Simulation summary

Task: estimate the rev-vdW-DF2//r²SCAN+rVV10 result for the reaction SiCl4 → SiCl3* + Cl* (dissociative adsorption) on anatase TiO2(101) without adsorbates (in-plane supercell area of 1.16 nm²) (remark: r2SCAN+rVV10 missed its lab check on barriers; a barrierless path may exist).
Answer: activation energy Ea measured from the adsorbed state 0.26 eV, TS energy relative to isolated reactants -0.29 eV, activation barrier for the reverse reaction 1.06 eV and overall ΔE‡ (greatest rise from any state to any that follows it) 0.26 eV

Q: What does r²SCAN+rVV10 give for the reaction N-ZrCl(NH2)2* + NH3 → N-Zr(NH2)3* + HCl (co-reactant's ligand exchange; following N-H* + ZrCl4 → N-ZrCl3* + HCl and then N-ZrCl3* + NH3 → N-ZrCl2(NH2)* + HCl and then N-ZrCl2(NH2)* + NH3 → N-ZrCl(NH2)2* + HCl; the grafted Zr is bonded to one N and three NH2 of the surface) on (0001) surface of β-Si3N4 covered with NH2 (6.0 nm⁻²) and NH (6.0 nm⁻²) (in-plane supercell area of 1.50 nm²) (remark: this method missed its lab check on barriers)?
A: The activation energy Ea measured from the adsorbed state is 0.76 eV, the TS energy relative to isolated reactants is 0.27 eV, the reverse barrier, transition-state energy minus that of an intermediate is 0.74 eV and the maximum rise in energy from any state to a later one on the full reaction and desorption profile is 2.20 eV.

Task: estimate the r²SCAN+rVV10 result for the reaction Al(CH3)2* → AlCH3* + CH3* (decomposition of an adsorbed fragment; the group's CH3 moves to a surface Si atom that is three or more bonds from its site, and its Al atom bonds to a surface Si atom that is two bonds from its site) at the two atoms of one dimer (Si-Al(CH3)2 and Si-CH3) on otherwise clean silicon (001)-(2×1) surface (A = 2.36 nm² per surface cell) (remark: this method missed its lab check on barriers; a state with two lone dangling bonds may have a lower, spin-polarized form; the reference surface relaxed to a lower form).
Answer: energy barrier 0.20 eV and activation energy of the reverse reaction 1.29 eV

Task: estimate the r²SCAN+rVV10 result for the reaction O-H* + SiMe(NMe2)3 → O-SiMe(NMe2)2* + HNMe2 (first ligand exchange) on hydroxylated α-Al2O3(0001), with 15.3 bridging OH per nm² (in-plane supercell area of 1.37 nm²) (remark: this method missed its lab check on barriers).
Answer: activation energy Ea measured from the adsorbed state 2.11 eV, TS energy relative to isolated reactants 1.27 eV, E(TS) − E(adsorbed products) 2.52 eV and maximum rise in energy from any state to a later one on the full reaction and desorption profile 2.11 eV

Q: What does HSE06-D3(BJ)//r²SCAN+rVV10 with a ωB97M-V cluster correction give for the etch step (*NH)Si(CH3)3 + HCl(g) → *NH2 + SiCl(CH3)3(g) (HCl breaking the last Si-N back bond) on α-cristobalite SiO2 cut along the (101) plane and hydroxylated to 4.9 Q³ Si–OH groups per nm² (simulation cell of 1.63 nm²) (remark: r2SCAN+rVV10 missed its lab check on barriers; a higher saddle may lie on the way; the saddle covers only a later part of the step)?
A: The Ea (from the adsorbed state) is 1.06 eV and the TS energy relative to isolated reactants is 0.22 eV.

Task: estimate the RPBE//r²SCAN+rVV10 result for the ligand transfer F* + SnCl4 → Cl* + SnFCl3, which hands Cl to a top Hf atom (originally bonded to 6 F) on (100) facet of HfF4 (surface area of 1.52 nm² per cell) (remark: r2SCAN+rVV10 missed its lab check on barriers; a higher saddle may lie on the way).
Answer: Ea from the adsorbed state 0.43 eV, transition state energy with respect to the separated reactants 1.05 eV, reverse reaction barrier with the products still adsorbed 0.02 eV and effective activation energy Ea,eff (largest uphill climb from any state to a later one, desorption included) 1.05 eV

Task: estimate the HSE06-D3(BJ)//r²SCAN+rVV10 result for the reaction NH3 → NH2* + H* (dissociative adsorption) on bare InAs(110) facet (A = 1.57 nm² per surface cell) (remark: r2SCAN+rVV10 missed its lab check on barriers).
Answer: Ea from the adsorbed state 2.23 eV, ETS relative to separated reactants 1.07 eV and activation energy of the reverse reaction 0.49 eV

Q: What does RPBE//r²SCAN+rVV10 give for the reaction N2H4 → NHNH2* + H* (dissociative adsorption) on Pd(111) clean surface (A = 1.05 nm² per surface cell) (remark: r2SCAN+rVV10 missed its lab check on barriers; its electronic state is in doubt)?
A: The Ea from the adsorbed state is 1.01 eV, the ETS relative to separated reactants is 0.75 eV and the activation energy of the reverse reaction is 0.97 eV.

Task: estimate the HSE06-D3(BJ)//r²SCAN+rVV10 result for the reaction N-H* + TiCl4 → N-TiCl3* + HCl (first ligand exchange) on GaN(10-10) passivated with one NH2 group per top-layer Ga and one H atom per top-layer N (in-plane supercell area of 0.99 nm²) (remark: r2SCAN+rVV10 missed its lab check on barriers; a higher saddle may lie on the way).
Answer: Ea as the largest rise from a minimum to a saddle point 0.94 eV, TS energy relative to isolated reactants -1.20 eV, reverse barrier, transition-state energy minus that of an intermediate 0.75 eV and maximum rise in energy from any state to a later one on the full reaction and desorption profile 1.14 eV

Task: estimate the rev-vdW-DF2//r²SCAN+rVV10 result for the reaction Si2H6(g) → SiH3* + SiH3* (dissociative adsorption; SiH3 goes to the Ga atom and SiH3 to the As atom) at two bonded surface atoms (bare Ga and bare As) on (2×2) reconstruction of clean GaAs(111)A (A = 1.66 nm² per surface cell) (remark: r2SCAN+rVV10 missed its lab check on barriers).
Answer: Ea from the adsorbed state 1.68 eV, ETS relative to separated reactants 1.35 eV, activation energy of the reverse reaction 1.48 eV and Ea,overall (largest energy increase from any state to a later one) 1.68 eV

Task: estimate the rev-vdW-DF2//r²SCAN+rVV10 result for the reaction C3H8(g) → CH(CH3)2* + H* (dissociative adsorption; CH(CH3)2 goes to the Al atom and H to the N atom) at two bonded surface atoms (bare Al and bare N) on clean (11-20) surface of AlN (in-plane supercell area of 1.07 nm²) (remark: r2SCAN+rVV10 missed its lab check on barriers).
Answer: activation energy Ea measured from the adsorbed state 1.44 eV, TS energy relative to isolated reactants 0.94 eV, activation barrier for the reverse reaction 1.49 eV and overall ΔE‡ (greatest rise from any state to any that follows it) 1.44 eV

Task: estimate the HSE06-D3(BJ)//r²SCAN+rVV10 with a CCSD(T) cluster correction result for the reaction Ge2H5* + H* → GeH2* + GeH4(g) (elimination from an adsorbed fragment; the group's GeH3 leaves with the other site's H, and its Ge atom bonds to that site) at the two atoms of one dimer (Ge-Ge2H5 and Ge-H) on otherwise H-passivated Si(001)-(2 × 1) surface (in-plane supercell area of 2.36 nm²) (remark: not checked against measurements).
Answer: Ea as the largest rise from a minimum to a saddle point 2.70 eV

Q: What does rev-vdW-DF2//r²SCAN+rVV10 give for the ligand transfer O* + GeF4 → O-GeF3* + F*, which hands F to a top Mo atom (originally bonded to 6 O) on clean α-MoO3(010) surface (surface area of 1.29 nm² per cell) (remark: not checked against measurements; the slab may be too thin)?
A: The Ea from the adsorbed state is 0.78 eV, the transition state energy with respect to the separated reactants is 0.56 eV, the activation energy of the reverse reaction is 0.14 eV and the Ea,overall (largest rise from any state to a later one) is 0.78 eV.

Q: What does rev-vdW-DF2//r²SCAN+rVV10 give for the etch step (*Ge)3GeF + H2O(g) + H2O(g) → (*Ge)3Ge(OH) + HF(g) + H2O(g) (H2O replacing F, with a second H2O as the proton's relay) on Ge(111), with one F on each top Ge atom (1.25 nm² cell) (remark: r2SCAN+rVV10 missed its lab check on barriers)?
A: The Ea from the adsorbed state is 0.16 eV, the transition state energy with respect to the separated reactants is -0.99 eV, the reverse reaction barrier with the products still adsorbed is 0.05 eV and the effective activation energy Ea,eff (largest uphill climb from any state to a later one, desorption included) is 1.27 eV.

Q: What does ωB97M-V//r²SCAN+rVV10 give for the reaction SiH2Cl2(g) + H* → SiH2Cl* + HCl(g) (exchange with a surface group; the molecule's Cl atom bonds to the surface group's H atom, and the rest of the molecule stays on the surface) at a surface In atom on H-covered (0001) surface of InN (three-quarters of the surface atoms H-terminated, A = 1.30 nm² per cell) (remark: not checked against measurements; other bonds change too)?
A: The activation barrier from an intermediate is 1.67 eV, the ETS relative to separated reactants is 0.32 eV, the reverse barrier height with respect to an intermediate is 1.13 eV and the maximum uphill energy along the full pathway through desorption, from any state to any later one is 1.86 eV.

Q: What does rev-vdW-DF2//r²SCAN+rVV10 give for the reaction H* + H* → H2(g) (recombinative desorption) at neighbouring atoms of two dimers in one row (Ge-H and Ge-H) on otherwise clean Ge(001)-2×1, with one Ga atom as the first atom's partner in its dimer (2.56 nm² cell) (remark: r2SCAN+rVV10 missed its lab check on barriers)?
A: The energy barrier is 1.29 eV and the reverse activation barrier measured from the adsorbed final state is 0.46 eV.

Task: estimate the RPBE//r²SCAN+rVV10 result for the reaction H* + H* → H2(g) (recombinative desorption) at two neighbouring top atoms (Ga-H and Ga-H) on H-covered (0001) surface of In0.25Ga0.75N (three-quarters of the surface atoms H-terminated, A = 1.11 nm² per cell) (remark: r2SCAN+rVV10 missed its lab check on barriers; one random arrangement of the alloy).
Answer: energy barrier 2.16 eV and reverse activation barrier measured from the adsorbed final state 0.30 eV

Q: What does rev-vdW-DF2//r²SCAN+rVV10 give for the reaction AlMe2(OiPr) → AlMe(OiPr)* + Me* (dissociative adsorption) on Al(111) clean surface (A = 1.10 nm² per surface cell) (remark: r2SCAN+rVV10 missed its lab check on barriers)?
A: The Ea from the adsorbed state is 0.58 eV, the ETS relative to separated reactants is -0.94 eV and the activation energy of the reverse reaction is 0.12 eV.

Task: estimate the r²SCAN+rVV10 result for the reaction GeH4(g) → GeH3* + H* (dissociative adsorption; GeH3 goes to the C atom and H to the Si atom) at two bonded surface atoms (bare Si and bare C) on 4H-SiC(11-20) passivated with hydrogen except at the sites involved (in-plane supercell area of 1.07 nm²) (remark: this method missed its lab check on barriers).
Answer: activation energy Ea measured from the adsorbed state 0.27 eV, TS energy relative to isolated reactants -0.15 eV, activation barrier for the reverse reaction 2.39 eV and overall ΔE‡ (greatest rise from any state to any that follows it) 0.27 eV

Task: estimate the rev-vdW-DF2//r²SCAN+rVV10 result for the etch step *InBr + Br2(g) → *InBr-Br + Br (on 1 P), where Br is shared with In (Br2 splitting its Br-Br bond; once the site has reacted with 1 Br2) on InP (110) surface, no adsorbates (surface area of 1.47 nm² per cell) (remark: not checked against measurements; a higher saddle may lie on the way; a lower path may exist; the saddle covers only a later part of the step).
Answer: Ea from the initial state of the path 0.50 eV and transition state energy with respect to the separated reactants -1.67 eV

Task: estimate the PBE0-D3(BJ) on r²SCAN+rVV10 geometries result for the reaction Ge-Ge + H2S → Ge-SH + H-Ge of one molecule with one Ge-Ge bond in GeSe in the amorphous state (at the bond giving the lowest saddle point located) (remark: barely checked against measurements; a learned potential made the glass; probably about 0.2 eV too low, to judge by coupled cluster on molecules).
Answer: activation energy Ea from the lowest-energy pre-reaction state at the bond 0.50 eV

Task: estimate the rev-vdW-DF2//r²SCAN+rVV10 result for the reaction Si2H6(g) + H* → SiH3* + SiH4(g) (exchange with a surface group; the molecule's Si atom gives one of its own H atoms to the leaving group, and takes the surface's) at a surface Sn atom next to Ge on Ge(001) surface with a 2×1 surface unit cell and H termination (A = 2.56 nm² per surface cell) (remark: not checked against measurements).
Answer: Ea from the adsorbed state 1.75 eV, ETS relative to separated reactants 1.42 eV, reverse activation barrier measured from the adsorbed final state 2.07 eV and maximum uphill energy along the full pathway through desorption, from any state to any later one 1.75 eV

Q: What does RPBE//r²SCAN+rVV10 give for the etch step *AuF + *F → AuF2(g) (the Au is an adatom, and takes F from the terrace) on (111) surface of gold carrying 3.4 F per nm² on the terrace (surface area of 1.16 nm² per cell) (remark: not checked against measurements)?
A: The forward barrier measured from an intermediate is 0.24 eV and the reverse reaction barrier with the products still adsorbed is 0.81 eV.

Q: What does r²SCAN+rVV10 give for the etch step CH3F(g) → CH (on 2 Al and 2 Ru) + F (on 1 Al) + 2 H (each on 1 Al and 2 Ru) (CH3F breaking its C-F bond) on RuAl (110) surface, no adsorbates (surface area of 1.00 nm² per cell) (remark: not checked against measurements; other bonds change too; r2SCAN+rVV10's magnetism here may be an artefact; the saddle may be that of another motion)?
A: The Ea from the adsorbed state is 0.56 eV, the transition state energy with respect to the separated reactants is 0.17 eV, the activation energy of the reverse reaction is 3.22 eV and the Ea,overall (largest rise from any state to a later one) is 0.56 eV.

Q: What does RPBE//r²SCAN+rVV10 give for the ligand transfer F* + SiBr4 → Br* + SiFBr3, which hands Br to a top Al atom (originally bonded to 5 F) on five-coordinate site of α-AlF3(01-12) (surface area of 1.92 nm² per cell) (remark: r2SCAN+rVV10 missed its lab check on barriers)?
A: The Ea from the initial state of the path is 0.86 eV, the transition state energy with respect to the separated reactants is 1.24 eV and the reverse reaction barrier with the products still adsorbed is 0.04 eV.

Q: What does HSE06-D3(BJ)//r²SCAN+rVV10 give for the etch step (*N)(*O)2Si(NH2) + HCl(g) → (*N)(*O)2SiCl + NH3(g) (HCl replacing NH2) on amorphous Si2N2O surface with 1.7 NH2/nm², 3.4 OH/nm² and 3.4 NH/nm² (reacting Si: initial d(Si-O) = 1.63, 1.64 Å, d(Si-N) = 1.71, 1.72 Å, 1.71 Å bond broken, 1.18 nm² supercell) (remark: r2SCAN+rVV10 missed its lab check on barriers; a higher saddle may lie on the way; a proton is already shared or passed in the adsorbed state; its edge-sharing tetrahedra may be unusually reactive; one patch of a glass that a learned potential made; one site of one small amorphous model; the saddle covers only a later part of the step; the surface is metastable, as it has a lower form)?
A: The Ea (from the adsorbed state) is 0.70 eV.

Q: What does HSE06-D3(BJ)//r²SCAN+rVV10 give for the etch step (*P)2(*PH)GaF → the surface without it + GaF(g) (GaF leaving; once the site has reacted with 1 HF) on bare GaP(110) (1.25 nm² cell) (remark: not checked against measurements; a spin crossing wasn't calculated; a structure isn't fully relaxed; it's only for a move to another site; its electronic state is in doubt; the saddle may be that of another motion)?
A: The reaction barrier is 3.39 eV and the reverse reaction barrier with the products still adsorbed is 1.35 eV.

Task: estimate the r²SCAN+rVV10 result for the reaction O-H* + TiCl4 → O-TiCl3* + HCl (first ligand exchange) on hydroxylated m-HfO2(001) surface with 7.6 nm⁻² of bridging OH (in-plane supercell area of 1.06 nm²) (remark: this method missed its lab check on barriers; a lower path may exist).
Answer: activation energy Ea measured from the adsorbed state 1.61 eV, TS energy relative to isolated reactants -0.59 eV and reverse barrier, transition-state energy minus that of an intermediate 1.53 eV